First-principles data

When a Zn atom (neighbours O at 1.85, 1.88 and 1.92 Å; nearest metal Ga at 3.01 Å) in gallium zinc oxide (amorphous, 1 Ga per 2 Zn) (defect-free, quenched sample 5) is calculated with r²SCAN (remark: not checked against measurements; a learned potential made the glass), the ΔE_B(Zn 1s, initial state) with respect to the pristine-film Zn average is 0.21 eV.

When a Zn atom (bonded to 4 O and 1 H; to 4 O without the defect; 2.09 Å from the defect) at interstitial H (charge -1; as H on metal; nearest metals In at 1.8 Å, Zn at 1.9 Å, Zn at 2.1 Å, In at 2.9 Å and In at 2.9 Å) in amorphous In-Zn oxide (In:Zn = 1:2) is calculated with r²SCAN (remark: not checked against measurements; a learned potential made the glass; usually not the lowest form at this charge; without the cell's charged background, about 0.2 eV higher per unit of positive charge; with the core hole its sign may differ), the ΔE_B(Zn 1s, initial state) with respect to the pristine-film Zn average is -0.05 eV and the Zn 1s binding energy shift without final-state effects, relative to the same atom in the absence of the defect is 0.07 eV.

When a Zn atom (neighbours O at 1.90, 2.00 and 2.04 Å; H at 1.66 Å; nearest metal Ga at 2.80 Å; 1.66 Å from the defect) at an O vacancy with one H 3.5 Å away (charge -1; as H on metal; the missing O was bonded to 1 In and 3 Zn; the metals nearest to the vacant site are In at 1.6 Å, In at 1.8 Å, Zn at 2.0 Å, Zn at 3.6 Å and In at 3.9 Å) in a-InGaZnO₄ cooled at a rate of 270 × 10¹² K/s is calculated with r²SCAN (remark: not checked against measurements; a learned potential made the glass; metals trap two of the electrons, and in HSE06 such forms are almost never as stable as charge +1; includes a lasting rearrangement of the glass; without the cell's charged background, about 0.2 eV higher per unit of positive charge; with the core hole its sign may differ), the ΔE_B(Zn 1s, initial state) with respect to the pristine-film Zn average is 0.79 eV and the Zn 1s binding energy shift without final-state effects, relative to the same atom in the absence of the defect is 0.54 eV.

When a Zn atom (bonded to 4 O; 3.85 Å from the defect) at an O vacancy (charge +2; the missing O was bonded to 4 Zn; nearest metals Zn at 1.7 Å, Zn at 2.4 Å, Zn at 2.7 Å, Zn at 2.9 Å and In at 3.1 Å) in indium zinc oxide (amorphous, 1 In per 5 Zn) is calculated with r²SCAN (remark: not checked against measurements; a learned potential made the glass; includes a lasting rearrangement of the glass; without the cell's charged background, about 0.2 eV higher per unit of positive charge; with the core hole its sign may differ), the ΔE_B(Zn 1s, initial state) with respect to the pristine-film Zn average is -0.09 eV and the Zn 1s binding energy shift without final-state effects, relative to the same atom in the absence of the defect is 0.20 eV.

We ran r²SCAN on a Zn atom (bonded to 4 O; 3.89 Å from the defect) at an O vacancy (charge 0; the missing O was bonded to 1 In, 1 Ga and 1 Zn; nearest metals Ga at 1.6 Å, Zn at 1.8 Å, In at 2.5 Å, Zn at 3.2 Å and Ga at 3.3 Å) in a-In–Ga–Zn–O with cation ratio In:Ga:Zn = 1:2:1 (remark: not checked against measurements; a learned potential made the glass; with the core hole its sign may differ) and found that its ΔE_B(Zn 1s, initial state) with respect to the pristine-film Zn average is 0.01 eV and its Zn 1s binding energy shift without final-state effects, relative to the same atom in the absence of the defect is -0.05 eV.

When a Zn atom (bonded to 4 O; 2.87 Å from the defect) at an O vacancy holding two H (charge 0; as two H on metals; the missing O was bonded to 3 In and 1 Zn; nearest metals In at 2.0 Å, In at 2.1 Å, Zn at 2.5 Å, In at 2.6 Å and Zn at 3.2 Å) in a-In–Ga–Zn–O with cation ratio In:Ga:Zn = 2:1:3 is calculated with r²SCAN (remark: not checked against measurements; a learned potential made the glass; with the core hole its sign may differ), the ΔE_B(Zn 1s, initial state) with respect to the pristine-film Zn average is 0.22 eV and the Zn 1s binding energy shift without final-state effects, relative to the same atom in the absence of the defect is -0.01 eV.

When a Zn atom (bonded to 4 O; 3.94 Å from the defect) at an O vacancy holding one H (charge +1; as H on metal; the missing O was bonded to 1 In and 3 Zn; nearest metals In at 1.8 Å, Zn at 2.1 Å, Zn at 2.3 Å, Zn at 3.1 Å and Zn at 3.3 Å) in indium zinc oxide (amorphous, 1 In per 1 Zn) is calculated with r²SCAN (remark: not checked against measurements; a learned potential made the glass; includes a lasting rearrangement of the glass; without the cell's charged background, about 0.2 eV higher per unit of positive charge; with the core hole its sign may differ), the ΔE_B(Zn 1s, initial state) with respect to the pristine-film Zn average is -0.07 eV and the Zn 1s binding energy shift without final-state effects, relative to the same atom in the absence of the defect is 0.07 eV.

We ran r²SCAN on a Zn atom (bonded to 4 O; 3.40 Å from the defect) at an O vacancy with one H 3.4 Å away (charge -1; as H on metal; the missing O was bonded to 1 Ga and 3 Zn; the metals nearest to the vacant site are Zn at 1.5 Å, Ga at 1.6 Å, Zn at 2.8 Å, Zn at 3.3 Å and Zn at 3.4 Å) in a-In–Ga–Zn–O with cation ratio In:Ga:Zn = 1:1:2 (remark: not checked against measurements; a learned potential made the glass; metals trap two of the electrons, and in HSE06 such forms are almost never as stable as charge +1; without the cell's charged background, about 0.2 eV higher per unit of positive charge; with the core hole its sign may differ) and found that its ΔE_B(Zn 1s, initial state) with respect to the pristine-film Zn average is 0.15 eV and its Zn 1s binding energy shift without final-state effects, relative to the same atom in the absence of the defect is -0.09 eV.